DFT results

Task: estimate the PBEsol, from the elastic constants result for Li7PH4 (I4/mmm).
Answer: longitudinal elastic wave velocity of the polycrystalline aggregate 8.45 km/s, polycrystalline transverse sound velocity 5.60 km/s and Debye characteristic temperature from elastic data 841 K

Task: estimate the PBE result for beryllium diboride (R3m) (remark: metallic, and in good metals electrons carry most of the heat).
Answer: Debye velocity vD 7.02 km/s, longitudinal sound velocity along the fastest direction 16.51 km/s, minimum sound velocity over all directions 4.11 km/s, longitudinal acoustic impedance of the polycrystalline aggregate 26.6 MRayl and amorphous limit of the lattice thermal conductivity at room temperature from the Cahill model 1.89 W m⁻¹ K⁻¹

Q: What does r2SCAN+U give for VRbBr₃ (P6₃/mmc)?
A: The highest magnetic moment on any atom is 2.55 μB, the saturation magnetisation μ_0M_s is 0.00 T and the energy gain of the FM state over the most stable alternative spin configuration is -82 meV per magnetic atom.
Experimentally, it has an ordered moment of 1.5 μB (hexagonal, for V, extrapolated to 0 K).

Task: estimate the PBEsol, on the structure from r2SCAN+rVV10, of the electrons alone result for Tl3PbF5 (P4/nmm).
Answer: n (PBEsol) 2.064 and birefringence Δn calculated with PBEsol 0.102

Task: estimate the r²SCAN result for Fe₂TiSc₃Si₄ (Cm).
Answer: total magnetic moment per atom 0.00 μ_B/atom

Task: estimate the r²SCAN result for Cu₂Ni₃Li₄Ge₃ (P3m1).
Answer: formation energy per atom -0.27 eV per atom

Task: estimate the r2SCAN+rVV10 result for potassium hexachlorotantalate(V) (C2/m).
Answer: mean atomic volume 28.8 Å³/atom

Task: estimate the PBE result for Re₇U₄Si₆ (Im-3m).
Answer: density 14.36 g/cm^3, cohesive energy of the solid 6.78 eV per atom and DOS(EF) 1.05 per eV per atom

Task: estimate the r²SCAN result for Pt₂YKAs₂ (P6₃/mmc).
Answer: K0 66 GPa

Q: What does r²SCAN give for Ni₂LuH₆ (Fm-3m)?
A: The mean atomic volume is 8.0 Å³/atom.

Task: estimate the r²SCAN result for LuAlO3 (R-3c).
Answer: formation energy per atom -3.55 eV per atom

Q: What does r²SCAN give for ordered In₀.₅Ga₀.₅Te (P-3m1)?
A: The mean atomic volume is 34.6 Å³/atom.

Q: What does r²SCAN give for Ti₂CH (Fd-3m)?
A: The shear modulus of elasticity is 71 GPa and the Young's modulus of elasticity is 187 GPa.

Q: What does r2SCAN+U give for La2CoAl2O7 (P-421m)?
A: The formation energy per atom is -3.21 eV per atom.

Task: estimate the r2SCAN+U result for FeCuLaBaO₅ (P4mm).
Answer: formation energy per atom -2.45 eV per atom

Q: What does r²SCAN give for KC₉ (R-3m)?
A: The mean atomic volume is 12.6 Å³/atom.

Q: What does r²SCAN give for Al₆Fe₆Y (Immm)?
A: The highest magnetic moment on any atom is 2.38 μB, the saturation magnetisation μ_0M_s is 0.78 T and the abs(P(EF)) is 5 %.

Task: estimate the r2SCAN+U result for Fe₅O₆ (P-1).
Answer: theoretical minimum direct band gap 1.41 eV

Task: estimate the PBE result for RbScS₂O₈ (P-3).
Answer: total magnetic moment per atom 0.00 μ_B/atom

Task: estimate the G₀W₀@r2SCAN, before the exciton result for YH₂Cl (Cmcm).
Answer: one-shot GW bandgap before subtracting the exciton binding energy 4.21 eV

Q: What does r²SCAN give for MgAc₂S₄ (Fddd)?
A: The density is 4.79 g/cm^3, the energy relative to competing phases is 131 meV/atom and the cohesive energy of the solid is 5.10 eV per atom.

Q: What does HSE06 give for lithium metaarsenate (C2/c)?
A: The theoretical energy band gap is 5.31 eV.

Task: estimate the HSE06 result for BiBaK (P-62m).
Answer: mean atomic volume 45.4 Å³/atom

Q: What does r²SCAN give for MoCu₂O₄ (I4₁/amd)?
A: The mean atomic volume is 77.5 Å³/atom.

Task: estimate the PBE result for CaGeB3 (P2/m).
Answer: energy relative to competing phases 49 meV/atom

Task: estimate the r2SCAN+D4 result for AuAsF₈ (P-1).
Answer: density 5.04 g/cm^3

Task: estimate the PBE result for PdLaSi₃ (I4mm).
Answer: density 5.90 g/cm^3, energy relative to competing phases -19 meV/atom, cohesive energy of the solid 5.05 eV per atom and DOS(EF) 0.28 per eV per atom

Task: estimate the r²SCAN result for YbReB4 (Cmmm).
Answer: K0 224 GPa

Q: What does r2SCAN+rVV10 give for Al3O3(BO3) (P-3)?
A: The mean atomic volume is 8.7 Å³/atom.

Task: estimate the DD-r2SCANH with spin-orbit coupling result for La₂NCl₃ (P4₂/mcm).
Answer: theoretical energy band gap 4.51 eV

Task: estimate the PBE result for GaNiTb (Pnma) (remark: 4f moments left out).
Answer: total magnetic moment per atom 0.00 μ_B/atom

Task: estimate the HSE06 result for CuHgPS4 (I-4).
Answer: theoretical minimum direct band gap 2.63 eV